First-principles data

a shorted capacitor of wurtzite Al0.67Sc0.33N (0001) between Pt(111) electrodes, 8 cation planes thick, ordered alloy with zigzag chains of the rarer cation, fcc Pt strained to fit the film, abrupt single-domain model, polarized from bottom to top, with one added N atom in the layer of cation plane 4 from the bottom, one per 55 Å², neutral cell, planes counted from the interface that the polarization points away from by r²SCAN+rVV10 (remark: not checked against measurements) => defect-induced band shift relative to the Fermi level in cation plane 1 0.14 eV, defect-induced band shift relative to the Fermi level in cation plane 2 0.29 eV, defect-induced band shift relative to the Fermi level in cation plane 3 0.35 eV, defect-induced band shift relative to the Fermi level in cation plane 4 0.45 eV, defect-induced band shift relative to the Fermi level in cation plane 5 0.28 eV, defect-induced band shift relative to the Fermi level in cation plane 6 0.25 eV
ferroelectric Pca2_1 Hf0.5Zr0.5O2(001) film sandwiched between Mo(110) electrodes under short-circuit conditions, 8-cation-layer film, cation-ordered, strained bcc Mo electrodes matching the film, abrupt single domain, cubic fluorite taken as zero polarization, P pointing from bottom interface to top, one O added between cation planes 2 and 3 from the bottom, 1 per 79 Å², charge-neutral cell, counting starts at the interface P points away from by r²SCAN+rVV10 (remark: not checked against measurements) => defect-induced band shift relative to the Fermi level in cation plane 1 -0.06 eV, defect-induced band shift relative to the Fermi level in cation plane 2 -0.20 eV, defect-induced band shift relative to the Fermi level in cation plane 3 -0.15 eV, defect-induced band shift relative to the Fermi level in cation plane 4 -0.07 eV, defect-induced band shift relative to the Fermi level in cation plane 5 -0.04 eV, defect-induced band shift relative to the Fermi level in cation plane 6 -0.03 eV